PtGa₂MoO₆ (space group Cmmm)
functional: r²SCAN
net spin moment: 0.0 μB per atom

sodium rhenate(VII) (space group P6₂22)
functional: PBE
mean atomic volume: 21 Å³/atom

BaThS₅ (space group Pmmm)
functional: r²SCAN
mean atomic volume: 25 Å³/atom

LiAlSiS₄ (space group Pc)
functional: DD-r2SCANH
Eg^dir − Eg (DD-r2SCANH): 0.17 eV

CoAs2O6 (space group P-31m)
functional: r2SCAN+U
mean atomic volume: 10 Å³/atom

Ba3Mn2O8 (space group R-3m)
functional: r2SCAN+U
theoretical band-gap energy: 2.1 eV

ReP₃ (space group Pnma)
functional: r²SCAN
mean atomic volume: 16 Å³/atom

KMnFeTe₃ (space group Cmcm)
functional: r²SCAN
formation enthalpy: -0.6 eV per atom

URu2Pt (space group P4/mmm)
functional: r²SCAN
exothermicity of the reaction with ice: 1.85 eV per molecule

LiFeSiO₄ (space group Pc)
functional: r2SCAN+U+rVV10
density: 3.10 g/cc
energy above the convex hull of competing phases: 86 meV per atom

Cs₂C₂O₄(CO₃) (space group P2₁)
functional: r²SCAN
formation enthalpy: -1.6 eV per atom

Mn₃GeO₆ (space group R3)
functional: PBE
mean atomic volume: 10 Å³/atom